* OH-terminated α-quartz SiO2(0001) with 9.7 OH nm⁻² as geminal silanols, C atom (in C11H25HfN3; bonded to H, 2 C and Hf; one of 5 alike) of reacted HfCp(NMe2)3 (turned into C11H25HfN3 (with H2 from the slab, on O)), adsorbed at an areal density of 0.70/nm²: r2SCAN+rVV10 (remark: other products may be lower) bond length C-H 1.08 Å, shortest bond length C-C 1.41 Å, longest bond length C-C 1.42 Å, bond length C-Hf 2.50 Å, height above the adsorbate-free surface's top heavy atom 4.0 Å
* zircon (ZrSiO4), fluorine on the oxygen site adjacent to an interstitial hydrogen atom, charge -1, C1 symmetry, local vibrational mode: the 4th highest of 4, in a phonon gap: r2SCAN meta-GGA share of the mode's kinetic energy (on a nearby O, the higher in share of 2 such) 0.28, share of the mode's kinetic energy (on the defect's H) 0.24, share of the mode's kinetic energy (on a Si 1.46 Å from the defect's H) 0.18, share of the mode's kinetic energy (on a nearby O, the lower in share of 2 such) 0.17, angle of the motion from the c axis (for the defect's H) 34 degrees
* β-Ga2O3 (C2/m), F on O's site next to a vacancy of Ga, charge 0, spin 1, on the Ga site with 4 O at a mean 1.84 Å and the O site with 3 Ga at a mean 1.91 Å, about C1 symmetry, nucleus: F with 2 Ga at 1.95 to 1.97 Å, part of the defect, 6.33 Å from the atom with the most spin: r2SCAN on HSE06 geometries (remark: in a test radical the isotropic part was over 25% off the all-electron value) isotropic ¹⁹F hyperfine coupling a -0.04 MHz, axial ¹⁹F hyperfine coupling b (A∥ = a + 2b) 1.26 MHz
* corundum (alumina), magnesium on the aluminum site adjacent to an aluminum monovacancy, charge -1, spin 1/2, about C1 symmetry, nucleus: O with 4 Al at 1.85 to 2.08 Å, 2.28 Å from the atom with the most spin: DD-PBE0 on HSE06 geometries (remark: the ground state is unsure) isotropic ¹⁷O hyperfine coupling a -38.3 MHz, axial ¹⁷O hyperfine coupling b (A∥ = a + 2b) -22.5 MHz, quadrupole coupling eQVzz/h of ¹⁷O 3.35 MHz, net spin on the atom (in its Voronoi cell) 0.127 electrons